{"formula": "tetragonal CaAu₃BiF₂", "sg": "P4̄m2, No. 115", "xc": "DFT (r2SCAN)", "calculated density [g/cm³]": 10.41, "E_compound − E_competing phases [meV/atom]": 225, "cohesive energy (E_coh) [eV per atom]": 3.94, "D(E_F) [per eV per atom]": 0.20}
{"formula": "LuMnB2", "sg": "Pnma", "case": "double counting: fixed, bands: r2scan, kelvin: 600", "xc": "r2SCAN+DMFT at 600 K with a fixed double counting", "magnetic-ion contribution to the states at the poorer edge of the DMFT gap (0 if there is no gap or a wide band sets it) [%]": 0.00}
{"formula": "Fe4GeO8", "sg": "R3m", "xc": "r2SCAN+U", "maximum atomic magnetic moment μ_max [Bohr magnetons]": 3.70, "J_s [T]": 0.00, "energy change from FM to the most stable non-FM ordering [meV per magnetic atom]": -191}
{"formula": "Ir2SiO7", "sg": "P2", "xc": "r2SCAN+rVV10", "magnetic moment [μ_B/atom]": 0.00}
{"formula": "tetragonal YCo₃Ag₃", "sg": "P4/nmm, No. 129", "xc": "DFT (r2SCAN)", "calculated density [g/cm³]": 8.59, "E_compound − E_competing phases [meV/atom]": 72, "cohesive energy (E_coh) [eV per atom]": 3.92, "D(E_F) [per eV per atom]": 0.51}
{"formula": "trigonal SrCr₃Ga₅", "sg": "P3̄m1, No. 164", "xc": "DFT (r2SCAN)", "magnetic moment [μ_B/atom]": 0.00}
{"formula": "triclinic Pd₂AuGaO₅", "sg": "P1̄, No. 2", "xc": "DFT (r2SCAN)", "ΔH_f [eV per atom]": -0.80}
{"formula": "rhombohedral ScC₃Bi₄", "sg": "R3m, No. 160", "xc": "r2SCAN+rVV10", "volume per atom [Å^3/atom]": 23.4}
{"formula": "cubic Sc₃Se₃S", "sg": "I4₁32, No. 214", "xc": "r2SCAN+rVV10", "volume per atom [Å^3/atom]": 21.7}
{"formula": "tetragonal Co₂PdPtGe₂", "sg": "P4mm, No. 99", "xc": "DFT (r2SCAN)", "maximum atomic magnetic moment μ_max [Bohr magnetons]": 1.20, "J_s [T]": 0.00, "magnitude of the spin polarisation of the Fermi-level density of states [%]": 0.00, "energy change from FM to the most stable non-FM ordering [meV per magnetic atom]": -15}
{"formula": "monoclinic SrCu₂RhN₃", "sg": "Pm, No. 6", "xc": "DFT (r2SCAN)", "ΔH_f [eV per atom]": -0.13}
{"formula": "Cu2Ga3", "sg": "P4/mmm", "xc": "DFT (r2SCAN)", "volume per atom [Å^3/atom]": 14.4}
{"formula": "rhombohedral Sr₂ZnSeO₆", "sg": "R3̄m, No. 166", "xc": "DFT (r2SCAN)", "ΔH_f [eV per atom]": -1.97}
{"formula": "Sn4As2Se", "sg": "P4/nmm", "xc": "r2SCAN+rVV10", "magnetic moment [μ_B/atom]": 0.00}
{"formula": "triclinic YReNSeF₂", "sg": "P1̄, No. 2", "xc": "r2SCAN+rVV10", "ΔH_f [eV per atom]": -2.31}
{"formula": "triclinic BaGa₂TiO₆", "sg": "P1, No. 1", "xc": "DFT (r2SCAN)", "volume per atom [Å^3/atom]": 14.5}
{"formula": "NaCrF6", "sg": "R-3", "xc": "r2SCAN+U", "ΔH_f [eV per atom]": -2.55}
{"formula": "monoclinic Co₃NiSn₂", "sg": "P2₁/m, No. 11", "xc": "DFT (r2SCAN)", "remark": "the magnetic order is undecided", "maximum atomic magnetic moment μ_max [Bohr magnetons]": 1.95, "J_s [T]": 0.46, "magnitude of the spin polarisation of the Fermi-level density of states [%]": 27, "energy change from FM to the most stable non-FM ordering [meV per magnetic atom]": -2}
{"formula": "monoclinic Mg₃ScAlN₄", "sg": "P2₁/c, No. 14", "xc": "DFT (r2SCAN)", "ΔH_f [eV per atom]": -1.32}
{"formula": "rhombohedral Co₇H", "sg": "R3̄m, No. 166", "xc": "DFT (r2SCAN)", "ΔH_f [eV per atom]": 0.04}
{"formula": "orthorhombic YIrB", "sg": "Pna2₁, No. 33", "xc": "the learned potential PET-MAD, at its own relaxed structure and not DFT's", "volume after relaxation with a machine learning potential [Å^3/atom]": 16.21, "MLFF-predicted E_form after MLFF relaxation [eV per atom]": -0.617, "machine-learned force field energy above the hull of competing phases at MLFF-optimised geometries [meV/atom]": 206}
{"formula": "tetragonal YAuF₆", "sg": "P4/ncc, No. 130", "xc": "DFT (r2SCAN)", "volume per atom [Å^3/atom]": 13.6}
{"formula": "triclinic Ag₂Mn₃(P₂O₇)₂", "sg": "P1̄, No. 2", "xc": "r2SCAN+U", "calculated density [g/cm³]": 4.42, "E_compound − E_competing phases [meV/atom]": -4}
{"formula": "rhombohedral MgPdInSb₃", "sg": "R3m, No. 160", "xc": "r2SCAN+rVV10", "magnetic moment [μ_B/atom]": 0.00}
{"formula": "Ni3Fe8TeO18", "sg": "Pc", "xc": "r2SCAN+U", "calculated density [g/cm³]": 5.59, "E_compound − E_competing phases [meV/atom]": 36}
{"formula": "monoclinic krypton difluoride", "sg": "P2₁/c, No. 14", "xc": "r2SCAN+rVV10", "volume per atom [Å^3/atom]": 17.4}
{"formula": "monoclinic Ni₅O₄(AsO₄)₂", "sg": "C2, No. 5", "xc": "a test of r2SCAN+U's magnetic order (no splitting calculated)", "remark": "not an altermagnet", "HSE06-calculated average altermagnetic (AM) splitting of opposite-spin bands [eV]": 0.000}
{"formula": "LaBN2", "sg": "R-3c", "xc": "r2SCAN+rVV10", "ΔH_f [eV per atom]": -1.60}
{"formula": "Ni2MnSe3", "sg": "Pmmn", "xc": "r2SCAN+rVV10", "ΔH_f [eV per atom]": -0.42}
{"formula": "NiIn2GeO6", "sg": "R3", "xc": "r2SCAN+U", "ΔH_f [eV per atom]": -1.74}
{"formula": "trigonal ZrSn₂Se₆", "sg": "P3̄m1, No. 164", "xc": "r2SCAN+rVV10", "calculated density [g/cm³]": 5.68, "cohesive energy (E_coh) [eV per atom]": 4.05}
{"formula": "monoclinic BaLaO₂", "sg": "P2/m, No. 10", "xc": "DFT (r2SCAN)", "ΔH_f [eV per atom]": -2.89}